| crystal | case | method | mean coordination bond length ⟨Fe–O(carboxyl)⟩ [Å] | average distance from iron to the coordinated amino nitrogen [Å] | average Fe–OH bond length [Å] | number of hydrogen bonds donated to outer-sphere water molecules | number of H-bonds accepted from outer-shell waters |
|---|---|---|---|---|---|---|---|
| [Fe(C10H12N2O8)(OH)]2- (solvent: water) | pentagonal bipyramidal, sextet, ligand bound by 2 amine N and 4 carboxyl O; ligand, in any protonation state: ethylenediaminetetraacetate | B3LYP-D4/C-PCM with 12 explicit outer waters | 2.079 | 2.430 | 1.990 | 0.00 | 9 |